DFT results

According to DFT-HSE06, interstitial H near the interfaces of the HfO2/SiO2 stack on Si(110) (1.8 Å into the amorphous SiO2 from interface 1, the upper (110) face of Si against SiO2, bonded to 1 O at charge +1, bonded to 1 Hf + 1 Si at charge -1) (remark: one site in one model; one charge is only metastable; the H stays a proton, with its electrons on the stack's own atoms; this method missed its lab check; includes rebonding) has a vertical trap level ET − EV(Si) for charge 0 → +1 of 0.14 eV, a Franck-Condon shift in the final state of the 0 → +1 charge transition of 1.18 eV and a ΔQ (+1/0) of 9.1 amu^½ Å.
At the DFT-HSE06 level, a silicon vacancy close to the Si(111)/SiO2 interface (1.9 Å on the Si side of interface 1, site bonded to 4 Si atoms) (remark: one site in one model; a metastable level; a nearby site is lower; a lower state of another sort isn't counted; this method missed its lab check; includes rebonding) shows a vertical trap level ET − EV(Si) for charge 0 → -1 of 1.38 eV, a Franck-Condon shift in the final state of the 0 → -1 charge transition of 0.32 eV, a vertical trap level ET − EV(Si) for charge -1 → 0 of 0.51 eV, a Franck-Condon shift in the final state of the -1 → 0 charge transition of 0.56 eV and a ΔQ (0/-1) of 6.8 amu^½ Å.